DFT results

Formula  Symmetry  System  Method  Remark  Result
amorphous Ga2O3  -  Ga atom (with a share of the trapped electrons; neighbours O at 1.89, 1.94 and 1.95 Å; nearest metal Ga at 2.37 Å; 3.26 Å from the defect) at interstitial H (charge -1; as a hydroxyl; nearest metals Ga at 2.4 Å, Ga at 2.7 Å, Ga at 2.8 Å, Ga at 2.9 Å and Ga at 3.1 Å)  r2SCAN ΔSCF  not checked against measurements; a learned potential made the glass; metals trap two of the electrons, and in HSE06 such forms are almost never as stable as charge +1; without the cell's charged background, about 0.2 eV higher per unit of positive charge  gallium 2p core-level binding energy minus its mean value in the film without defects -0.58 eV
low-density a-InGaZnO4 (ρ = 5.24 g/cm³)  -  Ga atom (with a share of the trapped electrons; neighbours O at 1.84, 1.86 and 2.02 Å; nearest metal In at 2.64 Å; 1.48 Å from the defect) at an O vacancy (charge 0; the missing O was bonded to 1 In, 1 Ga and 2 Zn; nearest metals Ga at 1.5 Å, In at 1.9 Å, Zn at 2.4 Å, Zn at 2.5 Å and Zn at 3.6 Å)  HSE06 ΔSCF on r2SCAN geometries  not checked against measurements; a learned potential made the glass  gallium 2p core-level binding energy minus its mean value in the film without defects 0.16 eV
a-In–Ga–Zn–O with cation ratio In:Ga:Zn = 4:1:1  -  Ga atom (neighbours O at 1.87, 1.90 and 2.00 Å; H at 1.58 Å; nearest metal In at 3.05 Å; 1.58 Å from the defect) at an O vacancy holding one H (charge +1; as H on metal; the missing O was bonded to 1 In and 2 Ga; nearest metals Ga at 1.8 Å, In at 2.3 Å, Ga at 2.7 Å, In at 3.6 Å and In at 3.6 Å)  r2SCAN ΔSCF  not checked against measurements; a learned potential made the glass; without the cell's charged background, about 0.2 eV higher per unit of positive charge  gallium 2p core-level binding energy minus its mean value in the film without defects 0.02 eV
zinc-blende GaAs  F-43m  Ga_{As} center, charge -2, atom: Ga with 4 Ga at 2.36 Å, part of the defect  r2SCAN ΔSCF  such values missed their lab check, which had only other elements; one k-point can split like atoms by about 0.3 eV  ΔBE(Ga 2p) vs. defect-free bulk -2.28 eV; initial-state component of the gallium 2p XPS chemical shift, referenced to the defect-free host -1.88 eV; core-hole screening component of the gallium 2p XPS chemical shift vs. the defect-free crystal -0.40 eV
amorphous In-Ga-Zn oxide (In:Ga:Zn = 1:1:2)  -  Ga atom (neighbours O at 1.87, 1.88, 1.89, 1.93 and 2.15 Å; nearest metal Ga at 3.10 Å), defect-free, quenched sample 4  LAK ΔSCF on r2SCAN geometries  not checked against measurements; a learned potential made the glass  gallium 2p core-level binding energy minus its mean value in the film without defects -0.08 eV
amorphous ternary oxide containing indium and gallium in a mole ratio of 1 to 5  -  Ga atom (with a share of the trapped electrons; neighbours O at 1.85, 1.86 and 1.87 Å; nearest metal In at 2.48 Å; 4.38 Å from the defect) at interstitial H (charge -1; as a hydroxyl; nearest metals Ga at 2.3 Å, Ga at 2.4 Å, In at 2.6 Å, Ga at 2.8 Å and Ga at 3.0 Å)  LAK ΔSCF on r2SCAN geometries  not checked against measurements; a learned potential made the glass; metals trap two of the electrons, and in HSE06 such forms are almost never as stable as charge +1; without the cell's charged background, about 0.2 eV higher per unit of positive charge  gallium 2p core-level binding energy minus its mean value in the film without defects -0.74 eV
amorphous ternary oxide containing gallium and zinc in a mole ratio of 1 to 1  -  Ga atom (with a share of the trapped electrons; neighbours O at 1.83, 1.87 and 1.96 Å; nearest metal Ga at 2.48 Å; 2.41 Å from the defect) at an O vacancy holding one H (charge -1; as H on metal; the missing O was bonded to 2 Ga and 1 Zn; nearest metals Ga at 1.9 Å, Zn at 1.9 Å, Ga at 2.4 Å, Zn at 3.2 Å and Ga at 3.3 Å)  HSE06 ΔSCF on r2SCAN geometries  not checked against measurements; a learned potential made the glass; metals trap two of the electrons, and in HSE06 such forms are almost never as stable as charge +1; without the cell's charged background, about 0.2 eV higher per unit of positive charge  gallium 2p core-level binding energy minus its mean value in the film without defects -0.69 eV
amorphous In-Ga-Zn oxide (In:Ga:Zn = 1:3:2)  -  Ga atom (neighbours O at 1.82, 1.82 and 1.83 Å; H at 1.69 Å; nearest metal Zn at 2.97 Å; 1.69 Å from the defect) at an O vacancy holding one H (charge +1; as H on metal; the missing O was bonded to 2 In, 1 Ga and 1 Zn; nearest metals Ga at 1.7 Å, In at 2.1 Å, In at 2.6 Å, Zn at 2.6 Å and Ga at 3.7 Å)  HSE06 ΔSCF on r2SCAN geometries  not checked against measurements; a learned potential made the glass; without the cell's charged background, about 0.2 eV higher per unit of positive charge  gallium 2p core-level binding energy minus its mean value in the film without defects -0.02 eV
amorphous ternary oxide containing indium and gallium in a mole ratio of 1 to 1  -  Ga atom (neighbours O at 1.89, 1.93, 1.95, 2.07 and 2.31 Å; H at 1.70 Å; nearest metal In at 3.21 Å; 1.7 Å from the defect) at interstitial H (charge -1; as H on metal; nearest metals Ga at 1.7 Å, In at 2.0 Å, Ga at 2.7 Å, In at 3.3 Å and In at 3.3 Å)  r2SCAN ΔSCF  not checked against measurements; a learned potential made the glass; usually not the lowest form at this charge; without the cell's charged background, about 0.2 eV higher per unit of positive charge  gallium 2p core-level binding energy minus its mean value in the film without defects -0.38 eV
wurtzite GaN  P63mc  As on N's site next to interstitial H, charge -1, atom: Ga with 1 H at 1.61 Å, 3 N at 1.99 to 2.00 Å and 1 As at 2.30 Å, 1.6 Å from the defect  HSE06 ΔSCF on r2SCAN geometries  such values missed their lab check, which had only other elements  ΔBE(Ga 2p) vs. defect-free bulk -1.12 eV
amorphous ternary oxide containing gallium and zinc in a mole ratio of 5 to 1  -  Ga atom (neighbours O at 1.84, 1.86, 1.99, 2.01 and 2.11 Å; nearest metal Ga at 2.83 Å; 3.4 Å from the defect) at interstitial H (charge +1; as a hydroxyl; nearest metals Ga at 2.4 Å, Ga at 2.6 Å, Ga at 2.6 Å, Ga at 2.8 Å and Ga at 3.4 Å)  r2SCAN ΔSCF  not checked against measurements; a learned potential made the glass; includes a lasting rearrangement of the glass; without the cell's charged background, about 0.2 eV higher per unit of positive charge  gallium 2p core-level binding energy minus its mean value in the film without defects -0.02 eV
a-In–Ga–Zn–O with cation ratio In:Ga:Zn = 2:3:1  -  Ga atom (neighbours O at 1.79, 1.82, 1.88 and 1.96 Å; nearest metal In at 2.93 Å; 3.06 Å from the defect) at an O vacancy (charge +2; the missing O was bonded to 1 In, 1 Ga and 1 Zn; nearest metals In at 2.8 Å, Zn at 2.9 Å, Ga at 3.1 Å, In at 3.3 Å and Ga at 3.5 Å)  LAK ΔSCF on r2SCAN geometries  not checked against measurements; a learned potential made the glass; includes a lasting rearrangement of the glass; without the cell's charged background, about 0.2 eV higher per unit of positive charge  gallium 2p core-level binding energy minus its mean value in the film without defects 0.45 eV
a-In–Ga–Zn–O with cation ratio In:Ga:Zn = 3:1:2  -  Ga atom (neighbours O at 1.83, 1.84, 1.88 and 1.96 Å; nearest metal Zn at 2.91 Å; 2.88 Å from the defect) at interstitial H (charge +1; as a hydroxyl; nearest metals In at 2.6 Å, In at 2.7 Å, Ga at 2.9 Å, In at 3.0 Å and Ga at 3.1 Å)  LAK ΔSCF on r2SCAN geometries  not checked against measurements; a learned potential made the glass; without the cell's charged background, about 0.2 eV higher per unit of positive charge  gallium 2p core-level binding energy minus its mean value in the film without defects 0.11 eV
a-SiO2/β-Ga2O3(010)  -  Ga atom (bonded to 4 O at 1.83 to 1.87 Å; 5.4 Å into the β-Ga2O3 from the interface) in a stack  HSE06 ΔSCF  atoms' shifts narrowly missed their lab check; one small model of the interface  shift in the gallium 2p binding energy from its average in the interior of the beta-Ga2O3 -0.09 eV
alpha-quartz SiO2  P3221  As on Si's site next to Ga on Si's site, charge 0, atom: Ga with 4 O at 1.79 to 1.89 Å, part of the defect  HSE06 ΔSCF on r2SCAN geometries  such values missed their lab check, which had only other elements  Ga 2p XPS chemical shift vs. Ga on the Si site (q = -1) 1.29 eV
alpha-Al2O3  R-3c  F on O's site next to Ga on Al's site, charge -1, atom: Ga with 5 O at 2.02 to 2.49 Å and 1 F at 2.31 Å, part of the defect  r2SCAN ΔSCF  such values missed their lab check, which had only other elements  Ga 2p XPS chemical shift vs. Ga on the Al site (q = 0) -2.44 eV; initial-state contribution to the Ga 2p core-level shift relative to substitutional Ga on the Al site in charge state 0 -2.05 eV; final-state screening term in ΔE_B(Ga 2p) relative to Ga_Al(q = 0) -0.39 eV
amorphous ternary oxide containing gallium and zinc in a mole ratio of 2 to 1  -  Ga atom (with a share of the trapped electrons; neighbours O at 1.94, 1.97, 1.97 and 2.09 Å; nearest metal Ga at 2.41 Å; 2.52 Å from the defect) at interstitial H (charge -1; as a hydroxyl; nearest metals Ga at 2.5 Å, Ga at 2.5 Å, Zn at 2.9 Å, Ga at 3.0 Å and Ga at 3.2 Å)  LAK ΔSCF on r2SCAN geometries  not checked against measurements; a learned potential made the glass; metals trap two of the electrons, and in HSE06 such forms are almost never as stable as charge +1; includes a lasting rearrangement of the glass; without the cell's charged background, about 0.2 eV higher per unit of positive charge  gallium 2p core-level binding energy minus its mean value in the film without defects -0.41 eV
a-In–Ga–Zn–O with cation ratio In:Ga:Zn = 2:1:1  -  Ga atom (with a share of the trapped electrons; neighbours O at 1.85, 1.87 and 1.90 Å; nearest metal In at 2.80 Å; 1.52 Å from the defect) at an O vacancy holding one H (charge -1; as H on metal; the missing O was bonded to 2 In and 1 Ga; nearest metals Ga at 1.5 Å, In at 1.7 Å, In at 2.3 Å, Ga at 3.8 Å and In at 3.9 Å)  r2SCAN ΔSCF  not checked against measurements; a learned potential made the glass; metals trap two of the electrons, and in HSE06 such forms are almost never as stable as charge +1; without the cell's charged background, about 0.2 eV higher per unit of positive charge  gallium 2p core-level binding energy minus its mean value in the film without defects -0.29 eV
In0.5Al0.5As grown pseudomorphically on In0.5Ga0.5As(001)  -  Ga atom (bonded to 4 As at 2.49 Å; 8.1 Å into the In0.5Ga0.5As from the interface) in a stack  r2SCAN ΔSCF on HSE06 geometries  atoms' shifts narrowly missed their lab check; one small model of the interface; the alloy is an ordered stand-in  Ga 2p binding energy shift relative to the average inside the In0.5Ga0.5As layer 0.00 eV
a-In–Ga–Zn–O with cation ratio In:Ga:Zn = 1:2:1  -  Ga atom (with a share of the trapped electrons; neighbours O at 1.86, 1.87 and 1.87 Å; nearest metal Ga at 2.58 Å; 1.6 Å from the defect) at an O vacancy (charge 0; the missing O was bonded to 2 Ga and 1 Zn; nearest metals Ga at 1.5 Å, Ga at 1.6 Å, Zn at 2.1 Å, Zn at 3.4 Å and Ga at 3.5 Å)  r2SCAN ΔSCF  not checked against measurements; a learned potential made the glass  gallium 2p core-level binding energy minus its mean value in the film without defects -0.41 eV
a-In–Ga–Zn–O with cation ratio In:Ga:Zn = 1:3:6  -  Ga atom (with a share of the trapped electrons; neighbours O at 1.91, 1.92 and 1.96 Å; nearest metal Zn at 2.49 Å; 1.54 Å from the defect) at an O vacancy holding one H (charge -1; as H on metal; the missing O was bonded to 1 Ga and 2 Zn; nearest metals Ga at 1.5 Å, Zn at 1.7 Å, Zn at 1.8 Å, Zn at 2.7 Å and Ga at 3.3 Å)  HSE06 ΔSCF on r2SCAN geometries  not checked against measurements; a learned potential made the glass; metals trap two of the electrons, and in HSE06 such forms are almost never as stable as charge +1; without the cell's charged background, about 0.2 eV higher per unit of positive charge  gallium 2p core-level binding energy minus its mean value in the film without defects -0.52 eV